Computed values

With r2SCAN, we obtain for neutral copper on the titanium site (next to 4 Al and 8 Ti) in Ti4CuAl [P4/mmm] (supercell of 24 atoms) (remark: doubtful: the average over energy may be far from the value at the Fermi level itself, and can even change the other way) an electronic DOS in a window of about ±0.4 eV centered on the Fermi energy of 0.830 states/eV per atom.

With rMS-RPBEl, we obtain for neutral nitrogen at an interstitial site in TaFe4In [F-43m] (supercell of 24 atoms) an electronic DOS in a window of about ±0.4 eV centered on the Fermi energy of 0.644 states/eV per atom, a spin polarisation of the electronic states near the Fermi level of -14.05 %, a total spin magnetic moment of the cell of 25.54 μB and a largest atomic spin magnetic moment of 2.049 μB.

Calculations on Mo2Re2S5Te2Se [Pm] with vdW-DF2 yield an electronic DOS in a window of about ±0.4 eV centered on the Fermi energy of 0.411 states/eV per atom.

With OFR2, we obtain for Ge substituting for Sn in Ba2Ir2SnSi [P4mm] (1 in 4) an electronic DOS in a window of about ±0.4 eV centered on the Fermi energy of 0.584 states/eV per atom.

With PBEsol, we obtain for a bismuth substitutional on antimony in alpha-magnesium silver antimonide (1/8 substitution) an electronic DOS in a window of about ±0.4 eV centered on the Fermi energy of 0.133 states/eV per atom.

With r2SCAN, we obtain for Hf3V2S10 [C2/m] an electronic DOS in a window of about ±0.4 eV centered on the Fermi energy of 0.332 states/eV per atom, a spin polarisation of the electronic states near the Fermi level of 76.26 % and a largest atomic spin magnetic moment of 1.102 μB.

Calculations on a neutral Co-on-Si antisite (site 1 of 5) in CoNi4Si10 [C2/m] (45-atom cell) with PBEsol yield an electronic DOS in a window of about ±0.4 eV centered on the Fermi energy of 0.281 states/eV per atom.

Calculations on Ni2MoGe3 [Pmc21] with r2SCAN+SOC yield an electronic DOS in a window of about ±0.4 eV centered on the Fermi energy of 0.299 states/eV per atom.

With r2SCAN+D3(BJ), we obtain for Sc6Zn5Si [Cmmm] an electronic DOS in a window of about ±0.4 eV centered on the Fermi energy of 0.632 states/eV per atom.

Calculations on Nb4TaIr11 [Ama2] (two solute atoms far from each other) with HSE06 yield an electronic DOS in a window of about ±0.4 eV centered on the Fermi energy of 0.345 states/eV per atom.

Calculations on a scandium substitutional on tantalum (site 1 of 2) in TiTa2NbC4 [P4mm] (1/8 substitution) with optPBE-vdW yield an electronic DOS in a window of about ±0.4 eV centered on the Fermi energy of 0.308 states/eV per atom.

With SG4, we obtain for a neutral missing zirconium atom in Al4Hf2ZrC6 [R-3m] (supercell of 52 atoms) an electronic DOS in a window of about ±0.4 eV centered on the Fermi energy of 0.270 states/eV per atom.

With HSE06, we obtain for a neutral missing indium atom (site 1 of 4) in ordered InAs0.25Sb0.75 [P3m1] (supercell of 32 atoms) an electronic DOS in a window of about ±0.4 eV centered on the Fermi energy of 0.285 states/eV per atom.

Calculations on Mo substituting for Ti in Ti2NbSn [P4/mmm] (1 in 16) with OFR2 yield an electronic DOS in a window of about ±0.4 eV centered on the Fermi energy of 0.823 states/eV per atom.

With HSE06, we obtain for La substituting for Sc in Sc3O [R-3c] (1 in 24) an electronic DOS in a window of about ±0.4 eV centered on the Fermi energy of 0.700 states/eV per atom.

Calculations on a copper substitutional on magnesium (14-fold site) in Mg5PdAl [P4/mmm] (1/20 substitution) with HSE06 yield an electronic DOS in a window of about ±0.4 eV centered on the Fermi energy of 0.303 states/eV per atom.

With r2SCAN, we obtain for a phosphorus substitutional on carbon (next to 6 Ta) in Zr2Ta2MoC5 [Cm] (1/15 substitution) an electronic DOS in a window of about ±0.4 eV centered on the Fermi energy of 0.336 states/eV per atom.

Calculations on a neutral missing gold atom in PdAu2Zn2 [R-3m] (supercell of 35 atoms) with OFR2 yield an electronic DOS in a window of about ±0.4 eV centered on the Fermi energy of 0.256 states/eV per atom.

With MS0, we obtain for a neutral missing iron atom (site 2 of 4) in Ti3Fe8Al [R3m] (supercell of 36 atoms) (remark: doubtful: the average over energy may be far from the value at the Fermi level itself, and can even change the other way) an electronic DOS in a window of about ±0.4 eV centered on the Fermi energy of 0.679 states/eV per atom.

With PBEsol, we obtain for a zinc substitutional on copper (site 4 of 5) in Pt6Cu5 [P1] (1/15 substitution) an electronic DOS in a window of about ±0.4 eV centered on the Fermi energy of 0.710 states/eV per atom.

With HSE06, we obtain for a neutral missing calcium atom (next to 11 Au and 5 Sn) in Ca3Au8Sn3 [P-1] (supercell of 28 atoms) an electronic DOS in a window of about ±0.4 eV centered on the Fermi energy of 0.333 states/eV per atom.

Calculations on AsP [P21/m] with HSE06+D3(BJ) yield an electronic DOS in a window of about ±0.4 eV centered on the Fermi energy of 0.102 states/eV per atom.

Calculations on an yttrium substitutional on strontium in orthorhombic SrCuO2 (1/8 substitution) with PBEsol yield an electronic DOS in a window of about ±0.4 eV centered on the Fermi energy of 0.224 states/eV per atom.

With PBEsol, we obtain for a nitrogen substitutional on carbon (next to 6 Hf) in Hf2Ta4C5 [C2/m] (1/15 substitution) an electronic DOS in a window of about ±0.4 eV centered on the Fermi energy of 0.305 states/eV per atom.